First-principles data

formula & system & functional & remark & result \\
\hline
T-phase (P42/nmc) ZrO2 (101) film with 6 layers of metal ions and vacuum on both sides & indexed on a 3.6 × 3.6 × 5.2 Å cell, with 2 H2O taken up on each face, doped with 1 Si for Zr per 45 Å² cell, dopants in the middle layers & r2SCAN+rVV10 & not checked against measurements; sensitive to the arrangement of H; the k-mesh can miss a band edge & ionisation energy (mean of both faces) 6.85 eV; electron affinity (mean of both faces) 2.25 eV; computed band gap (counting any surface states) 4.59 eV \\
a free-standing (0001) film of 10 cation layers cut from wurtzite (P63mc) GaN & 2×2 cell, with 3 × (OH⁻ added on the positive face and H⁺ added on the negative face) per 35 Å² cell & one-shot HSE06 on r2SCAN+rVV10 orbitals and geometries & not checked against measurements; sensitive to the arrangement of H; the k-mesh can miss a band edge & ionisation energy (polarization's positive face) 5.69 eV; electron affinity (polarization's positive face) 2.81 eV \\
freestanding (001)-oriented antipolar Pbca HfO2 thin film with a thickness of 6 cation layers & planes indexed in a 10.0 × 5.2 × 5.0 Å lattice, bare surfaces, 2 aluminum replacing hafnium and 1 oxygen vacancy per 52 Å² cell, dopants in the middle of the film & one-shot HSE06 on r2SCAN+rVV10 orbitals and geometries & not checked against measurements; the doped film is only metastable; the k-mesh can miss a band edge & ionisation energy (face with the higher vacuum level) 7.85 eV; ionisation energy (face with the lower vacuum level) 7.43 eV; electron affinity (face with the higher vacuum level) 3.02 eV; electron affinity (face with the lower vacuum level) 2.60 eV; computed band gap (counting any surface states) 4.83 eV \\
free-standing ZrO2 slab (parent phase: monoclinic P21/c, orientation: (-111), cation layers: 6) & clean film with 1 Be on the Zr sublattice and 1 O vacancy per cell (A = 44 Å²), Be in the second-outermost cation layer & r2SCAN+rVV10 & not checked against measurements; includes a lasting rearrangement of the host; includes a move of the O vacancy to the surface; the k-mesh can miss a band edge & ionisation energy (face near the dopants) 6.57 eV; ionisation energy (far face) 6.83 eV; electron affinity (face near the dopants) 2.66 eV; electron affinity (far face) 2.92 eV; computed band gap (counting any surface states) 3.91 eV \\
a free-standing (101) film of 6 cation layers cut from tetragonal (P42/nmc) ZrO2 & indexed on a 3.6 × 3.6 × 5.2 Å cell, bare, doped with 1 N for O and 1 F for O per 45 Å² cell, dopants in the outermost cation layer & one-shot HSE06 on r2SCAN+rVV10 orbitals and geometries & not checked against measurements; the k-mesh can miss a band edge & ionisation energy (face near the dopants) 7.47 eV; ionisation energy (far face) 7.72 eV; electron affinity (face near the dopants) 2.20 eV; electron affinity (far face) 2.45 eV; computed band gap (counting any surface states) 5.27 eV \\
a free-standing (101) film of 10 cation layers cut from rutile (P42/mnm) GeO2 & bare & one-shot HSE06 on r2SCAN+rVV10 orbitals and geometries & not checked against measurements; the k-mesh can miss a band edge & ionisation energy (mean of both faces) 8.66 eV; electron affinity (mean of both faces) 5.22 eV; computed band gap (counting any surface states) 3.45 eV \\
T-phase (P42/nmc) ZrO2 (101) film with 6 layers of metal ions and vacuum on both sides & orientation indexed to a 3.6 × 3.6 × 5.2 Å cell, each surface covered with 2 H2O, 1 substitutional Sr at Zr sites with 1 vacant O site in each 45 Å² lateral cell, dopants in the middle of the slab & one-shot HSE06 on r2SCAN+rVV10 orbitals and geometries & not checked against measurements; sensitive to the arrangement of H; the k-mesh can miss a band edge & ionisation energy (face with the higher vacuum level) 7.73 eV; ionisation energy (face with the lower vacuum level) 7.59 eV; electron affinity (face with the higher vacuum level) 1.99 eV; electron affinity (face with the lower vacuum level) 1.86 eV; computed band gap (counting any surface states) 5.73 eV \\
free-standing (0001) La2O3 slab (hexagonal, P-3m1) comprising 6 cation layers & hkl for a, b, c = 3.9, 3.9, 6.1 Å, (2×2) lateral supercell, no adsorbates, 1 Sc_La in each 53 Å² surface cell, dopants mid-film & r2SCAN+rVV10 & not checked against measurements; the k-mesh can miss a band edge & ionisation energy (face with the higher vacuum level) 5.74 eV; ionisation energy (face with the lower vacuum level) 5.27 eV; electron affinity (face with the higher vacuum level) 1.69 eV; electron affinity (face with the lower vacuum level) 1.22 eV; computed band gap (counting any surface states) 4.05 eV \\
cubic MgO (100) slab model (rock salt, Fm-3m, 7 cation layers, no substrate) & 1 Zn (on Mg) per 79 Å² 3×3 cell, clean faces, dopants in the first cation layer & r2SCAN+rVV10 & not checked against measurements; the k-mesh can miss a band edge & ionisation energy (face near the dopants) 5.12 eV; ionisation energy (far face) 5.05 eV; electron affinity (face near the dopants) 1.34 eV; electron affinity (far face) 1.27 eV; computed band gap (counting any surface states) 3.78 eV \\
free-standing (001) slab of polar orthorhombic (Pca21) Hf0.5Zr0.5O2 with 6 cation layers & polar axis c, Hf and Zr in alternate planes, 1×2 cell, with 2 × (OH⁻ added on the positive face and H⁺ added on the negative face), doped with 1 Ta for Hf and 1 N for O per 53 Å² cell, dopants in the outermost cation layer at the polarization's negative face & r2SCAN+rVV10 & not checked against measurements; sensitive to the arrangement of H; the k-mesh can miss a band edge & ionisation energy (polarization's positive face) 6.83 eV; ionisation energy (polarization's negative face) 6.91 eV; electron affinity (polarization's positive face) 2.64 eV; electron affinity (polarization's negative face) 2.72 eV; computed band gap (counting any surface states) 4.19 eV \\
free-standing (0001) La2O3 slab (hexagonal, P-3m1) comprising 6 cation layers & indexed on a 3.9 × 3.9 × 6.1 Å cell, 2×2 supercell, clean, 1 Al substituting for La per 53 Å² cell in the second cation layer & r2SCAN+rVV10 & not checked against measurements; the k-mesh can miss a band edge & ionisation energy (face near the dopants) 5.71 eV; ionisation energy (far face) 5.10 eV; electron affinity (face near the dopants) 1.91 eV; electron affinity (far face) 1.29 eV; computed band gap (counting any surface states) 3.80 eV \\
unsupported (100) thin film of fluorite-structured CeO2 (Fm-3m) with 6 cation layers & 1 O replaced by 2 Cl apiece on each surface per 29 Å² cell & one-shot HSE06 on r2SCAN+rVV10 orbitals and geometries & this method missed its lab check; the k-mesh can miss a band edge & ionisation energy (from the bulk band edge, mean of both faces) 9.58 eV \\
a free-standing (001) film of 6 cation layers cut from monoclinic (P21/c) HfO2 & 2×1 cell, bare, doped with 2 Sc for Hf and 1 O vacancy per 53 Å² cell, dopants in the outermost cation layer & one-shot HSE06 on r2SCAN+rVV10 orbitals and geometries & not checked against measurements; the k-mesh can miss a band edge & ionisation energy (face near the dopants) 7.92 eV; ionisation energy (far face) 8.17 eV; electron affinity (face near the dopants) 2.53 eV; electron affinity (far face) 2.78 eV; computed band gap (counting any surface states) 5.39 eV \\
a free-standing (101) film of 8 cation layers cut from polar orthorhombic (Pca21) HfO2 & polar axis c, with 5 H2O taken up on each face per 36 Å² cell & r2SCAN+rVV10 & not checked against measurements; some molecules are loosely bound and turn easily; sensitive to the arrangement of H; the k-mesh can miss a band edge & ionisation energy (polarization's positive face) 3.60 eV; ionisation energy (polarization's negative face) 7.66 eV \\
free-standing Hf0.5Zr0.5O2 slab (parent phase: monoclinic P21/c, orientation: (001), cation layers: 6) & Hf and Zr in alternate planes, 2×1 cell, bare, doped with 1 La for Hf and 1 interstitial H per 53 Å² cell, dopants in the second cation layer at the face with the lower vacuum level before doping & one-shot HSE06 on r2SCAN+rVV10 orbitals and geometries & not checked against measurements; includes a move of the H to the surface; the k-mesh can miss a band edge & ionisation energy (face with the higher vacuum level before doping) 8.82 eV; ionisation energy (face with the lower vacuum level before doping) 8.05 eV; electron affinity (face with the higher vacuum level before doping) 3.25 eV; electron affinity (face with the lower vacuum level before doping) 2.47 eV; computed band gap (counting any surface states) 5.57 eV \\
free-standing Hf0.5Zr0.5O2 slab (parent phase: monoclinic P21/c, orientation: (011), cation layers: 8) & Hf planes alternating with Zr planes, HF coverage: 3 per 38 Å² cell on each face & one-shot HSE06 on r2SCAN+rVV10 orbitals and geometries & this method missed its lab check; sensitive to the arrangement of H; the k-mesh can miss a band edge & ionisation energy (from the bulk band edge, face with the higher vacuum level) 8.60 eV; ionisation energy (from the bulk band edge, face with the lower vacuum level) 8.54 eV \\
free-standing Hf0.5Zr0.5O2 slab (parent phase: monoclinic P21/c, orientation: (-111), cation layers: 6) & Hf–Zr alternating planes, no adsorbates, 1 Ca_Hf + 1 V_O / 44 Å², dopants in the outermost cation layer & r2SCAN+rVV10 & not checked against measurements; the k-mesh can miss a band edge & ionisation energy (face near the dopants) 5.98 eV; ionisation energy (far face) 6.83 eV; electron affinity (face near the dopants) 2.04 eV; electron affinity (far face) 2.89 eV; computed band gap (counting any surface states) 3.94 eV \\
unsupported w-ZnO(10-10) film (P6_3mc, 6 cation layers) & 2×1 in-plane supercell, bare slab, 1 Ga replacing Zn plus 1 N replacing O in a 34 Å² cell, dopants in the film's middle layers & r2SCAN+rVV10 & not checked against measurements; the k-mesh can miss a band edge & ionisation energy (face with the higher vacuum level) 5.92 eV; ionisation energy (face with the lower vacuum level) 5.50 eV; electron affinity (face with the higher vacuum level) 4.98 eV; electron affinity (face with the lower vacuum level) 4.56 eV; computed band gap (counting any surface states) 0.94 eV \\
free-standing ZrO2 slab (parent phase: monoclinic P21/c, orientation: (-111), cation layers: 6) & clean surfaces, 1 substitutional Ce for Zr in a 44 Å² lateral cell, dopants in the outermost cation layer & r2SCAN+rVV10 & not checked against measurements; the k-mesh can miss a band edge & ionisation energy (face near the dopants) 6.47 eV; ionisation energy (far face) 6.85 eV; electron affinity (face near the dopants) 4.22 eV; electron affinity (far face) 4.60 eV; computed band gap (counting any surface states) 2.25 eV \\
T-phase (P42/nmc) Hf0.5Zr0.5O2 (101) film with 6 layers of metal ions and vacuum on both sides & Miller indices for a 3.6 × 3.6 × 5.2 Å cell, alternating Hf and Zr planes, unpassivated, 2 In_Hf + 1 V_O per 45 Å² cell, dopants in the surface cation layer & one-shot HSE06 on r2SCAN+rVV10 orbitals and geometries & not checked against measurements; includes the doped film's leaving its phase; the k-mesh can miss a band edge & ionisation energy (face near the dopants) 7.82 eV; ionisation energy (far face) 5.98 eV; electron affinity (face near the dopants) 3.85 eV; electron affinity (far face) 2.01 eV; computed band gap (counting any surface states) 3.97 eV \\
a free-standing (110) film of 6 cation layers cut from rutile (P42/mnm) GeO2 & 2×1 cell, bare, doped with 2 Y for Ge and 1 O vacancy per 36 Å² cell, dopants in the second cation layer & one-shot HSE06 on r2SCAN+rVV10 orbitals and geometries & not checked against measurements; the k-mesh can miss a band edge & ionisation energy (face near the dopants) 8.58 eV; ionisation energy (far face) 9.04 eV; electron affinity (face near the dopants) 5.43 eV; electron affinity (far face) 5.89 eV; computed band gap (counting any surface states) 3.15 eV \\
free-standing (100) slab of polar orthorhombic (Pca21) ZrO2 with 6 cation layers & polar axis along c, 1×2 supercell, clean surfaces, 2 In substituting for Zr in the second cation layer, 1 O vacancy, both per 51 Å² supercell & r2SCAN+rVV10 & not checked against measurements; the k-mesh can miss a band edge & ionisation energy (face near the dopants) 7.76 eV; ionisation energy (far face) 7.58 eV; electron affinity (face near the dopants) 3.94 eV; electron affinity (far face) 3.76 eV; computed band gap (counting any surface states) 3.82 eV \\
12-cation-layer unsupported (110) slab of anatase TiO2 (space group I41/amd) & 1 HF(ads) per side per cell, cell area 25 Å² & one-shot HSE06 on r2SCAN+rVV10 orbitals and geometries & this method missed its lab check; sensitive to the arrangement of H; the k-mesh can miss a band edge & ionisation energy (from the bulk band edge, mean of both faces) 9.91 eV \\
freestanding 4-cation-layer (-201) slab cleaved from bulk C2/m β-Ga2O3 & indexing cell: 12.2 × 3.0 × 5.8 Å, adsorbates: none & one-shot HSE06 on r2SCAN+rVV10 orbitals and geometries & this method missed its lab check; the k-mesh can miss a band edge & ionisation energy (from the bulk band edge, mean of both faces) 8.91 eV \\
freestanding (001)-oriented antipolar Pbca ZrO2 thin film with a thickness of 6 cation layers & indexed on a 10.1 × 5.3 × 5.1 Å cell, clean surfaces, 1 Ti substituting for Zr per 53 Å² cell, dopants in the surface cation layer & r2SCAN+rVV10 & not checked against measurements; the k-mesh can miss a band edge & ionisation energy (face near the dopants) 7.15 eV; ionisation energy (far face) 6.96 eV; electron affinity (face near the dopants) 3.76 eV; electron affinity (far face) 3.57 eV; computed band gap (counting any surface states) 3.39 eV \\
T-phase (P42/nmc) ZrO2 (101) film with 6 layers of metal ions and vacuum on both sides & planes indexed in a 3.6 × 3.6 × 5.2 Å lattice, bare surfaces, 1 zinc replacing zirconium and 1 oxygen vacancy per 45 Å² cell, dopants in the middle of the film & one-shot HSE06 on r2SCAN+rVV10 orbitals and geometries & not checked against measurements; the doped film is only metastable; the k-mesh can miss a band edge & ionisation energy (face with the higher vacuum level) 7.90 eV; ionisation energy (face with the lower vacuum level) 7.61 eV; electron affinity (face with the higher vacuum level) 2.46 eV; electron affinity (face with the lower vacuum level) 2.17 eV; computed band gap (counting any surface states) 5.44 eV \\
a free-standing (10-10) film of 6 cation layers cut from wurtzite (P63mc) ZnO & 2×1 cell, bare, doped with 1 In for Zn and 1 N for O per 34 Å² cell, dopants in the middle layers & r2SCAN+rVV10 & not checked against measurements; the k-mesh can miss a band edge & ionisation energy (mean of both faces) 5.80 eV; electron affinity (mean of both faces) 4.89 eV; computed band gap (counting any surface states) 0.91 eV \\
a free-standing (001) film of 6 cation layers cut from monoclinic (P21/c) ZrO2 & 2×1 cell, bare, doped with 2 Y for Zr and 1 O vacancy per 54 Å² cell, dopants in the second cation layer & one-shot HSE06 on r2SCAN+rVV10 orbitals and geometries & not checked against measurements; includes a lasting rearrangement of the host; the k-mesh can miss a band edge & ionisation energy (face near the dopants) 8.29 eV; ionisation energy (far face) 8.86 eV; electron affinity (face near the dopants) 2.89 eV; electron affinity (far face) 3.47 eV; computed band gap (counting any surface states) 5.40 eV \\
6-cation-layer unsupported (101) slab of anatase TiO2 (space group I41/amd) & 2x1 cell, bare film, La-doped at 1 Ti sites with 1 interstitial H, cell area 39 Å², dopants in the 2nd cation layer & one-shot HSE06 on r2SCAN+rVV10 orbitals and geometries & not checked against measurements; the k-mesh can miss a band edge & ionisation energy (face near the dopants) 8.11 eV; ionisation energy (far face) 8.30 eV \\
a free-standing (010) film of 6 cation layers cut from polar orthorhombic (Pca21) HfO2 & polar axis c, 2×1 cell, bare, doped with 2 La for Hf and 1 O vacancy per 53 Å² cell, dopants in the second cation layer at the face with the higher vacuum level before doping & one-shot HSE06 on r2SCAN+rVV10 orbitals and geometries & not checked against measurements; the k-mesh can miss a band edge & ionisation energy (face with the higher vacuum level before doping) 8.49 eV; ionisation energy (face with the lower vacuum level before doping) 8.92 eV; electron affinity (face with the higher vacuum level before doping) 2.90 eV; electron affinity (face with the lower vacuum level before doping) 3.34 eV; computed band gap (counting any surface states) 5.58 eV \\
free-standing ZrO2 slab (parent phase: monoclinic P21/c, orientation: (001), cation layers: 6) & (2×1) surface supercell, unpassivated, 2 Sm_Zr + 1 V_O per 54 Å², dopants in the top cation layer & r2SCAN+rVV10 & not checked against measurements; the k-mesh can miss a band edge; 4f levels left out & ionisation energy (face near the dopants) 6.52 eV; ionisation energy (far face) 7.89 eV; electron affinity (face near the dopants) 2.66 eV; electron affinity (far face) 4.03 eV; computed band gap (counting any surface states) 3.86 eV \\
isolated slab of 6 cation layers cleaved from bulk rutile TiO2 (P42/mnm) along the (110) plane & 1 Si (on Ti) per 38 Å² 2×1 cell, clean faces, dopants in the first cation layer & r2SCAN+rVV10 & not checked against measurements; the k-mesh can miss a band edge & ionisation energy (face near the dopants) 7.68 eV; ionisation energy (far face) 7.59 eV; electron affinity (face near the dopants) 5.35 eV; electron affinity (far face) 5.26 eV; computed band gap (counting any surface states) 2.33 eV \\